Formula, Symmetry, System, Theory, Remark, Result, lab value
cubic Ce1 Pt3, Pm-3m, -, DFT-r2SCAN, -, area-averaged γ of the equilibrium crystal shape (ECS) 1.53 J/m2; flatness of the minimum-surface-energy crystal shape 1; particle elongation (Gibbs–Wulff construction) 1; Wulff shape sphericity Ψ 0.94; formation energy at a particle size of 5 nm -0.793 eV/atom, -
cubic B1 Sc6 Sn2, Fm-3m, face: (1 0 0), DFT-r2SCAN, -, area-averaged γ of the equilibrium crystal shape (ECS) 1.10 J/m2; flatness of the minimum-surface-energy crystal shape 1; particle elongation (Gibbs–Wulff construction) 1; Wulff shape sphericity Ψ 0.91; formation energy at a particle size of 5 nm -0.400 eV/atom; contribution of {100} to the surface area of the equilibrium crystal shape (ECS) 17 %, -
HfNbSi2SbS, P4/nmm, -, DFT-r2SCAN, -, area-averaged γ of the equilibrium crystal shape (ECS) 0.96 J/m2; area fraction of the dominant facet family in the Wulff shape 53 %; flatness of the minimum-surface-energy crystal shape 2.56; particle elongation (Gibbs–Wulff construction) 1; Wulff shape sphericity Ψ 0.80; formation energy at a particle size of 5 nm -0.682 eV/atom, -
orthorhombic thallium(I) bromide, -, -, r²SCAN+rVV10, -, area-averaged γ of the equilibrium crystal shape (ECS) 0.24 J/m2; area fraction of the dominant facet family in the Wulff shape 35 %; flatness of the minimum-surface-energy crystal shape 1.07; particle elongation (Gibbs–Wulff construction) 1.1; Wulff shape sphericity Ψ 0.92; formation energy at a particle size of 5 nm -0.882 eV/atom, -
tetragonal Ge3 W5, P4/nmm, -, DFT-r2SCAN, -, area-averaged γ of the equilibrium crystal shape (ECS) 2.07 J/m2; area fraction of the dominant facet family in the Wulff shape 38 %; flatness of the minimum-surface-energy crystal shape 1.6; particle elongation (Gibbs–Wulff construction) 1; Wulff shape sphericity Ψ 0.88; formation energy at a particle size of 5 nm 0.358 eV/atom, -
Al, P63/mmc, face: (1 0 5), DFT-r2SCAN, -, area-averaged γ of the equilibrium crystal shape (ECS) 0.98 J/m2; area fraction of the dominant facet family in the Wulff shape 37 %; flatness of the minimum-surface-energy crystal shape 1.01; particle elongation (Gibbs–Wulff construction) 1; Wulff shape sphericity Ψ 0.93; formation energy at a particle size of 5 nm 0.131 eV/atom, "Al (fcc, Fm-3m): mean surface energy 1.14 J/m²"
monoclinic Hg2 Ti1 V4 W8, C2/m, -, DFT-r2SCAN, -, area-averaged γ of the equilibrium crystal shape (ECS) 0.82 J/m2; area fraction of the dominant facet family in the Wulff shape 80 %; flatness of the minimum-surface-energy crystal shape 7.32; particle elongation (Gibbs–Wulff construction) 1.01; Wulff shape sphericity Ψ 0.51; formation energy at a particle size of 5 nm 0.131 eV/atom, -
2H-gallium(III) phosphide, -, -, DFT-PBEsol, -, area-averaged γ of the equilibrium crystal shape (ECS) 0.85 J/m2; area fraction of the dominant facet family in the Wulff shape 40 %; flatness of the minimum-surface-energy crystal shape 1, "GaP (zinc-blende, F-43m): surface energy 1.9 J/m² ((110) face)"
Si3N4, R-3, -, DFT-r2SCAN, with most of the surface rearranged, area-averaged γ of the equilibrium crystal shape (ECS) 1.81 J/m2; area fraction of the dominant facet family in the Wulff shape 71 %; flatness of the minimum-surface-energy crystal shape 1; particle elongation (Gibbs–Wulff construction) 1.6; Wulff shape sphericity Ψ 0.87; formation energy at a particle size of 5 nm -0.979 eV/atom, "Si3N4 (phase not stated): mean surface energy 1.8 J/m² (powder, clean, not oxidised)"
anti-Ruddlesden–Popper Ca4As2O, I4/mmm, face: (0 0 1), DFT-r2SCAN, -, area-averaged γ of the equilibrium crystal shape (ECS) 0.76 J/m2; area fraction of the dominant facet family in the Wulff shape 39 %; flatness of the minimum-surface-energy crystal shape 1.14; particle elongation (Gibbs–Wulff construction) 1; Wulff shape sphericity Ψ 0.89; formation energy at a particle size of 5 nm -1.810 eV/atom, -
KSc4ZrOsIr3Au2, P4mm, -, DFT-PBEsol, -, area-averaged γ of the equilibrium crystal shape (ECS) 0.62 J/m2; area fraction of the dominant facet family in the Wulff shape 72 %; flatness of the minimum-surface-energy crystal shape 5.05; particle elongation (Gibbs–Wulff construction) 1; Wulff shape sphericity Ψ 0.61; formation energy at a particle size of 5 nm -0.587 eV/atom, -
orthorhombic Cs1 F4 La1, Pnma, -, DFT-r2SCAN, -, area-averaged γ of the equilibrium crystal shape (ECS) 0.37 J/m2; area fraction of the dominant facet family in the Wulff shape 39 %; flatness of the minimum-surface-energy crystal shape 1.2; particle elongation (Gibbs–Wulff construction) 1.07; Wulff shape sphericity Ψ 0.92; formation energy at a particle size of 5 nm -3.932 eV/atom, -
TlBiMoO5, P-1, -, DFT-r2SCAN, -, area-averaged γ of the equilibrium crystal shape (ECS) 0.20 J/m2; area fraction of the dominant facet family in the Wulff shape 43 %; flatness of the minimum-surface-energy crystal shape 1.97; particle elongation (Gibbs–Wulff construction) 1.1; formation energy at a particle size of 5 nm -1.642 eV/atom, -
triclinic H1 K1 Mg2 O12 Rh1 Sb3, P-1, -, DFT-r2SCAN, -, area-averaged γ of the equilibrium crystal shape (ECS) 0.98 J/m2; area fraction of the dominant facet family in the Wulff shape 29 %; flatness of the minimum-surface-energy crystal shape 1.04; particle elongation (Gibbs–Wulff construction) 1.86; Wulff shape sphericity Ψ 0.87; formation energy at a particle size of 5 nm -1.709 eV/atom, -
monoclinic Ba3 Ir1 O6, P21/c, -, DFT-r2SCAN, -, area-averaged γ of the equilibrium crystal shape (ECS) 0.77 J/m2; area fraction of the dominant facet family in the Wulff shape 41 %; flatness of the minimum-surface-energy crystal shape 1.08; particle elongation (Gibbs–Wulff construction) 1.06; Wulff shape sphericity Ψ 0.92; formation energy at a particle size of 5 nm -2.151 eV/atom, -
tetragonal S1 Ta4 Zr1, P4/nmm, -, DFT-r2SCAN, -, area-averaged γ of the equilibrium crystal shape (ECS) 0.42 J/m2; area fraction of the dominant facet family in the Wulff shape 86 %; flatness of the minimum-surface-energy crystal shape 11.60; particle elongation (Gibbs–Wulff construction) 1; Wulff shape sphericity Ψ 0.41, -